When an iodine-for-selenium substitution (I_Se) (next to 6 Bi) in Bi5SbSe2Te7 (P1) (1 out of 4) is calculated with SCAN+rVV10 (remark: doubtful), the ΔE_sub is 0.31 eV.
When a neutral selenium vacancy defect (Vac_Se) in Y6C3Se2 (C2/m) (supercell size: 33 atoms) is calculated with HSE06 hybrid DFT, the average DOS within approximately ±0.4 eV of the Fermi level is 0.357 states/eV per atom.
When a neutral germanium vacancy defect (Vac_Ge) (site 2 of 4) in RhPd3Ge4 (Pm) (32-atom supercell, referenced to the pure elements) is calculated with HSE06 hybrid DFT (remark: doubtful: it includes the strain energy of another functional's geometry), the E_f is 1.95 eV.
We ran DFT (PBEsol) on Hf6TiN7 (I4/mmm) and found that its average DOS within approximately ±0.4 eV of the Fermi level is 0.327 states/eV per atom.